Formula & Space group & System & Method & Smallest-magnitude principal value of the ¹³C hyperfine tensor [MHz] & A(¹³C) principal value (second largest in magnitude) [MHz] & Largest-magnitude principal component of the carbon-13 HFC tensor [MHz] & Core-polarization correction to the ¹³C Fermi-contact hyperfine coupling [MHz] \\
\hline
4H-SiC & P6₃mc & defect pair of a Si vacancy defect and a C antisite on the Si site, 4H polytype, charge -2, spin 1, on the hexagonal site of Si and the quasi-cubic site of Si, about C1 symmetry, nucleus: C with 3 Si at 1.80 to 1.81 Å, 3.39 Å from the atom with the most spin & HSE06 & 21.6 & 22.2 & 64.3 & -16.3 \\